DFT results

We ran SevenNet-0 (machine-learned potential) on BaTeI (Immm) and found that its formation energy is -1.6 eV/atom.

When rhombohedral yttrium tin carbide (Y2SnC) (R-3m) is calculated with PET-OMat-S (machine-learned potential), the formation energy is -0.6 eV/atom.

When tetragonal Ti-Cu-Ga compound Ti3Cu2Ga (P4/mmm) is calculated with r2SCAN, the formation energy is -0.2 eV/atom.

We ran SevenNet-0 (machine-learned potential) on tetragonal Au-Ag-Zn compound AuAg4Zn4 (I4/mmm) and found that its formation energy is -0.1 eV/atom.

When trigonal magnesium lanthanum arsenide (Mg2LaAs2) (P-3m1) is calculated with PBEsol, the formation energy is -0.9 eV/atom.

We ran PBEsol on tetragonal Fr2HgF2Cl2 (I4/mmm) and found that its formation energy is -1.8 eV/atom.

We ran PET-MAD-S 1.6 (machine-learned potential) on monoclinic Ru-Bi-Pb compound Ru2BiPb3 (C2/m) (remark: doubtful) and found that its formation energy is 0.2 eV/atom.

We ran PET-OMat-S (machine-learned potential) on monoclinic Mo-Pt-Pd compound Mo2PtPd6 (C2/m) and found that its formation energy is -0.1 eV/atom.

We ran MACE-MPA-0 (machine-learned potential) on rhombohedral magnesium lanthanum iron sulfide (MgLa2FeS6) (R-3) and found that its formation energy is -1.3 eV/atom.

We ran MACE-MPA-0 (machine-learned potential) on triclinic TiMo2W3PtAl (P1) and found that its formation energy is -0.2 eV/atom.

We ran MACE-MPA-0 (machine-learned potential) on orthorhombic ordered Mo0.75W0.25Au2 (Imm2) and found that its formation energy is 0.3 eV/atom.

When monoclinic ordered Al1.5Ga0.5Te5 (Cm) is calculated with rev-vdW-DF2, the formation energy is -0.3 eV/atom.